Simulation summary

Task: estimate the r²SCAN+rVV10 result for AlCu2GaS4 in I-4, tetragonal.
Answer: total magnetic moment per atom 0.0 μ_B/atom

Q: What does DFT (r2SCAN) give for iron(II) pyroborate (Fe2B2O5) in P-1, triclinic?
A: The K0 is 130 GPa.